DFT results

orthorhombic Sc4O (scandium oxide) (Cmce)
functional: PBEsol
lowest optical phonon at the zone centre (negative if imaginary): 110.3 cm⁻¹

tetragonal intermetallic MoPd6Al (P4/mmm), v_Pd^{0} (next to 4 Al and 8 Pd), 32-atom host supercell, chemical potentials taken from the elemental phases
functional: PBEsol
defect formation energy: 1.8 eV

Ga3P2As (P3m1), In substituting for Ga (site 2 of 6), 1 in 24
functional: r2SCAN+D3(BJ)
remark: doubtful: it includes the strain energy of another functional's geometry
substitution energy: 0.4 eV

cubic intermetallic TiRuRhZn(110) (F-43m), thickness t = 6.4 Å
functional: LDA
remark: doubtful: it includes the strain energy of another functional's geometry
surface energy: 2.6 J/m2

Pd3Ag (Cmmm), neutral Ag vacancy, 32-atom cell
functional: r²SCAN
density of states within about 0.4 eV of the Fermi level: 1.069 states/eV per atom

tetragonal SnSi2Ge3 (P-4m2), Bi_Ge (site 2 of 4), 1-in-12 replacement
functional: TM
remark: doubtful: it includes the strain energy of another functional's geometry
substitution energy: 1.4 eV

tetragonal SrZnSb2 (strontium zinc antimonide) (I4/mmm), (100) surface, thickness t = 6.5 Å
functional: PBEsol
surface energy: 0.7 J/m2

hexagonal LiMnBO3, Pb_Li, 1-in-6 replacement
functional: WC
remark: not the ground state; doubtful
calculated widest gap near the Fermi level: 0.484 eV

orthorhombic Ru2B3C (Fmm2)
functional: RPA@r2SCAN
remark: doubtful: it includes the strain energy of another functional's geometry
energy of formation: 0.1 eV/atom

Ag8Zn2Ga, (001) film, about 12 Å thick (on the ordered crystal's own axes), with Au for the outermost Ag
functional: OFR2
work function: 4.4 eV

rhombohedral MgNiO3 (magnesium nickel oxide) (R-3)
functional: HSE06
energy of formation: -1.6 eV/atom

rhombohedral PtNiF2 (platinum nickel fluoride) (R-3m), (11-20) surface, thickness t = 8.4 Å
functional: mBEEF
largest spin moment on one atom: 1.740 μB

orthorhombic intermetallic SrMgAu(001) (Pnma), thickness t = 17.8 Å
functional: PBEsol
density of states within about 0.2 eV of the Fermi level: 0.572 states/eV per atom

trigonal Cd2ZnSeTe2 (P3m1), Br_Se (next to 3 Cd and 1 Zn), 1-in-6 replacement
functional: r2SCAN+D3(BJ)-ATM
remark: doubtful
net spin moment of the cell: 0.387 μB
largest spin moment on one atom: 0.026 μB

orthorhombic Cs2AgAs (cesium silver arsenide) (Cmcm), v_Ag^{0}, periodic cell with 32 atoms
functional: RS-DDH
net spin moment of the cell: 1 μB
largest spin moment on one atom: 0.199 μB

monoclinic ScGaSi2O7 (C2)
functional: SevenNet-l3i5 (machine-learned potential)
energy of formation: -2.7 eV/atom

tetragonal Fe2TlS2 (iron thallium sulfide) (I4/mmm), S_Tl^{0}, periodic cell with 25 atoms
functional: r²SCAN
mean outward shift of the defect site's first shell of neighbours: -0.118 Å
largest shift of a host atom: 0.687 Å

hexagonal W3MoS6Te2 (P-6m2), Te_W^{0} (next to 6 S), periodic cell with 36 atoms
functional: rev-vdW-DF2
mean outward shift of the defect site's first shell of neighbours: 0.191 Å
largest shift of a host atom: 0.207 Å

trigonal intermetallic Ca2Pd4InSn(10-10) (P-3m1), thickness t = 7.9 Å
functional: HSE06
remark: doubtful: it includes the strain energy of another functional's geometry
surface energy: 1.1 J/m2

Bi2Te3-type In2Te3 (R-3m), Si_Te (6-fold site), 1-in-21 replacement
functional: HSE06+D3(BJ)
density of states within about 0.4 eV of the Fermi level: 0.319 states/eV per atom

trigonal Nb2MoAl3N6 (niobium molybdenum aluminum nitride) (P3m1), H_i^{0}, 48-atom host supercell, chemical potentials taken from the elemental phases
functional: r²SCAN
remark: doubtful: the cells may differ in a second way, such as a distortion that only some of them made, so their differences needn't come from the stated change
defect formation energy: -0.8 eV

tetragonal Cd2HgZnS4 (cadmium mercury zinc sulfide) (I-42m)
functional: HSE06
calculated band gap: 1.8 eV

galena (PbS) (Fm-3m), Bi substituting for Pb, 1 in 16
functional: HSE06
calculated widest gap near the Fermi level: 0.679 eV
calculated gap between filled and empty levels: 0.000 eV
experimental value: undoped PbS (Fm-3m): band gap = 0.39 eV (300 K)

Sr5Se4Te (I4/m), (001) surface, 9.4 Å film
functional: MACE-MPA-0 (machine-learned potential)
surface energy: 0.3 J/m2

orthorhombic Pb2SnS3 (lead tin sulfide) (Pmmn), (010) surface, thickness t = 12.4 Å
functional: HISS
calculated band gap: 2.0 eV

tetragonal Ga2SeS4 (I4/m)
functional: r²SCAN
volume: 22 Å³/atom

orthorhombic La2Pt3GaSi4 (lanthanum platinum gallium silicide) (C222), Sr_La, 1-in-6 replacement
functional: r²SCAN
density of states within about 0.4 eV of the Fermi level: 0.321 states/eV per atom

cubic intermetallic MoCoGa(110) (F-43m), thickness t = 5.9 Å
functional: r²SCAN
work function: 4.4 eV

cubic intermetallic V6IrNi (Pm-3), Ru_Ir, 1-in-4 replacement
functional: LDA
density of states within about 0.4 eV of the Fermi level: 1.028 states/eV per atom

triclinic intermetallic Ba3Ag8Ga3 (P-1), v_Ba^{0} (18-fold site), periodic cell with 28 atoms
functional: r²SCAN
mean outward shift of the defect site's first shell of neighbours: -0.096 Å
largest shift of a host atom: 0.612 Å

rhombohedral InAlSb2 (indium aluminum antimonide) (R3m), Zn_Al (site 2 of 2), 1-in-8 replacement
functional: r²SCAN
lattice constant a: 4.482 Å
lattice constant c: 44.26 Å
mean distance from the doped site to its 4 nearest neighbours: 2.662 Å
change in volume per atom: -0.486 %

orthorhombic intermetallic CaLaIr (Pnma), Sr_Ca, 1-in-8 replacement
functional: r²SCAN
substitution energy: 0.2 eV